Calculated properties

crystal  symmetry  theory  remark  result
Lu2Ti2O7  P21  r2SCAN  signs depend on the cell's orientation  piezoelectric stress coefficient (e14) 0.05 C/m²; piezoelectric stress coefficient (e16) -0.14 C/m²; piezoelectric stress coefficient (e21) -0.07 C/m²; piezoelectric stress coefficient (e22) -1.26 C/m²; piezoelectric stress coefficient (e23) -0.44 C/m²; piezoelectric stress coefficient (e25) 0.04 C/m²
Ge3N4  I-43d  r2SCAN  signs depend on the cell's orientation  piezoelectric stress coefficient (e14) -0.24 C/m²
P2Te2O9  #9  r2SCAN  signs depend on the cell's orientation  piezoelectric stress coefficient (e11) 0.05 C/m²; piezoelectric stress coefficient (e12) 0.25 C/m²; piezoelectric stress coefficient (e13) 0.28 C/m²; piezoelectric stress coefficient (e15) 0.03 C/m²; piezoelectric stress coefficient (e24) -0.09 C/m²; piezoelectric stress coefficient (e26) -0.10 C/m²
PtSi3As2  P1  r2SCAN  signs depend on the cell's orientation  piezoelectric stress coefficient (e11) 0.06 C/m²; piezoelectric stress coefficient (e12) -0.06 C/m²; piezoelectric stress coefficient (e13) 0.02 C/m²; piezoelectric stress coefficient (e14) 0.00 C/m²; piezoelectric stress coefficient (e15) 0.06 C/m²; piezoelectric stress coefficient (e16) -0.19 C/m²
BaCoF4  #9  PBEsol+U  signs depend on the cell's orientation  piezoelectric stress coefficient (e11) -0.02 C/m²; piezoelectric stress coefficient (e12) -0.06 C/m²; piezoelectric stress coefficient (e13) 0.00 C/m²; piezoelectric stress coefficient (e15) -0.03 C/m²; piezoelectric stress coefficient (e24) -1.06 C/m²; piezoelectric stress coefficient (e26) -0.02 C/m²
InCrVF6  #149  r2SCAN+U and HSE06  signs depend on the cell's orientation  piezoelectric stress coefficient (e14) -0.02 C/m²; piezoelectric stress coefficient (e22) -0.10 C/m²
Tl3V5O14  #157  r2SCAN  signs depend on the cell's orientation  piezoelectric stress coefficient (e11) -0.22 C/m²; piezoelectric stress coefficient (e15) 0.67 C/m²; piezoelectric stress coefficient (e31) 0.35 C/m²; piezoelectric stress coefficient (e33) 0.37 C/m²
ZnCN2  #122  r2SCAN  signs depend on the cell's orientation  piezoelectric stress coefficient (e14) -0.14 C/m²; piezoelectric stress coefficient (e36) -0.33 C/m²
NiGeO2  #1  r2SCAN+U and HSE06  signs depend on the cell's orientation  piezoelectric stress coefficient (e21) -0.16 C/m²; piezoelectric stress coefficient (e22) -1.44 C/m²; piezoelectric stress coefficient (e23) -1.39 C/m²; piezoelectric stress coefficient (e24) -0.50 C/m²; piezoelectric stress coefficient (e25) -0.55 C/m²; piezoelectric stress coefficient (e26) 0.01 C/m²
Te2O5  #4  r2SCAN  signs depend on the cell's orientation  piezoelectric stress coefficient (e14) -0.11 C/m²; piezoelectric stress coefficient (e16) 0.02 C/m²; piezoelectric stress coefficient (e21) -0.15 C/m²; piezoelectric stress coefficient (e22) 0.40 C/m²; piezoelectric stress coefficient (e23) 1.08 C/m²; piezoelectric stress coefficient (e25) -0.25 C/m²
Cu6TaNbSe8  #216  r2SCAN  signs depend on the cell's orientation  piezoelectric stress coefficient (e14) 0.11 C/m²
La3InSe6  #36  r2SCAN+rVV10 and r2SCAN  signs depend on the cell's orientation  piezoelectric stress coefficient (e15) 0.06 C/m²; piezoelectric stress coefficient (e24) 0.02 C/m²; piezoelectric stress coefficient (e31) -0.01 C/m²; piezoelectric stress coefficient (e32) -0.07 C/m²; piezoelectric stress coefficient (e33) 0.05 C/m²